Computed values

Formula & Symmetry & Case & Theory & Remark & Result & observed \\
\hline
IrCo5Ti6 & Immm, orthorhombic & [010] axis strained uniaxially by -2% & HSE06 & - & volume 13.8 Å3/atom & - \\
Ta2AsP & Imm2, orthorhombic & Imm2-type order, 50% pairs of dissimilar atoms & r2SCAN & - & electronic density of states near the Fermi level (within about 0.4 eV) 0.192 states/eV per atom; ΔE relative to the Imm2 ordered structure (17% unlike pairs) -2.943 meV atom⁻¹ & - \\
Cu5Ge & R32 & - & WC & doubtful: it includes the strain energy of another functional's geometry & E_f -0.02 eV per atom & - \\
MnCo2Al & Fm-3m & -0.75% biaxial strain in the (001) plane & TASK & - & computed E_g 0.00 eV & - \\
Zn2AgSc & Fm-3m, cubic & - & HSE06 & - & electronic density of states near the Fermi level (within about 0.2 eV) 0.286 states/eV per atom; ⟨v_F⟩ 7.430 10⁵ m/s & - \\
MgCaLi2Br6 & R3, rhombohedral & - & SevenNet-l3i5 (machine-learned potential) & - & single-crystal elastic constant C44 11.52 GPa; isotropic Poisson ratio (VRH) 0.303; speed of sound (longitudinal, polycrystalline) 3.393 km s⁻¹; transverse wave speed c_T in a polycrystalline solid 1.804 km s⁻¹; θ_D from the mean sound velocity 200.3 K & - \\
Ni5Ti2 & R-3m, rhombohedral & - & MACE-MPA-0 (machine-learned potential) & - & single-crystal elastic constant C44 39.50 GPa; isotropic Poisson ratio (VRH) 0.382; speed of sound (longitudinal, polycrystalline) 5.435 km s⁻¹; transverse wave speed c_T in a polycrystalline solid 2.372 km s⁻¹; θ_D from the mean sound velocity 345.7 K & - \\
Pt2Ag6Mn & Immm, orthorhombic & (110)-layered antiferromagnetic order & PBEsol & - & mass per unit volume 12.66 g/cm³; ⟨d_NN⟩ 2.742 Å & - \\
Zn3CaO4 & P1, triclinic & P1-type order, 42% pairs of dissimilar atoms & PBEsol & - & volume 13.0 Å3/atom & - \\
Al4Cu3Ru & Cmmm, orthorhombic & - & MACE-MPA-0 (machine-learned potential) & - & E_f -0.38 eV per atom & - \\
Si2Ge3 & R3m, rhombohedral & - & r2SCAN & - & mass per unit volume 4.214 g/cm³; ⟨d_NN⟩ 2.397 Å; lattice parameter along the a axis 3.939 Å; lattice constant c 48.22 Å; average distance from the Si site to its 4 nearest neighbors 2.400 Å & - \\
Ga3Cd & Cmmm, orthorhombic & [010] axis strained uniaxially by +2% & SevenNet-0 (machine-learned potential) & doubtful: it relaxed to a cell whose proportions differ from the given one's by over 8% & total energy per atom referenced to zero strain 0.011 meV atom⁻¹; stress along the uniaxial loading direction (positive for tension) 0.005 GPa & - \\
RbClF6 & R-3m, rhombohedral & - & PBEsol & - & volume 16.2 Å3/atom & - \\
L12-ordered PtFe3 & - & -0.5% (111) biaxial strain & OFR2 & - & total magnetic moment per atom 2.16 Bohr magnetons per atom & unstrained PtFe3 (Cu3Au type, Pm-3m): saturation moment per atom 2.24 μB (0 K, ordered state) \\
cubic perovskite potassium tantalate & - & +2% biaxial strain parallel to (110), zero out-of-plane strain & LMBJ & - & m_e* 0.56 m₀ & unstrained KTaO3 (perovskite, Pm-3m): electron mass 0.69 m_e \\
HgS & P3121 & - & r2SCAN+D3(BJ) & doubtful & relative total energy (P3221 phase taken as zero) 142.2 meV atom⁻¹ & - \\
ScAgSe2 & P3m1, trigonal & - & PBEsol & - & m_e* 0.77 m₀ & - \\
H4GeNCl3 & R3, rhombohedral & - & HSE06+D3 & - & computed E_g 3.66 eV & - \\
silver sulfide & Cmcm, orthorhombic & - & PET-OMAD-S (machine-learned potential) & - & compression modulus 45 GPa & - \\
Ba3MnSb2O6 & P-3m1 & at 6 GPa & r2SCAN+rVV10 & - & total magnetic moment per atom 0.37 Bohr magnetons per atom & - \\
δ′-niobium nitride & - & [11-20] axis strained uniaxially by +1.5% & PBEsol & - & electronic density of states near the Fermi level (within about 0.2 eV) 0.212 states/eV per atom; ⟨v_F⟩ 4.727 10⁵ m/s; total energy per atom referenced to zero strain 3.697 meV atom⁻¹; stress along the uniaxial loading direction (positive for tension) 7.536 GPa & - \\
GaIn7Se4S4 & P3m1, trigonal & - & rev-vdW-DF2 & - & hole conductivity effective mass (directional harmonic mean) 0.188 m₀ & - \\
Sc2GeS & P3m1 & - & LAK & doubtful: it includes the strain energy of another functional's geometry & E_f -1.29 eV per atom & - \\
hexagonal La2O3 & P-3m1 & -1% uniaxial strain along [11-20] & PBEsol & doubtful & hole conductivity effective mass (directional harmonic mean) 1.441 m₀ & - \\